protonolysis reaction SiCl<sub>4</sub>(g) + PH<sub>3</sub>(g) → PH<sub>2</sub>SiCl<sub>3</sub>(g) + HCl(g) / ωB97X-D3(BJ) / distance between the newly bonded Si and P atoms in the first product 2.21 angstrom / Si–P Mayer bond order in the first product (new bond) 1.11 / partial atomic charge (Hirshfeld) on Si in product 1 0.29 e / length of the new hydrogen–chlorine bond in the second reaction product 1.28 angstrom / Mayer bond order between the newly bonded H and Cl atoms in the second product 0.99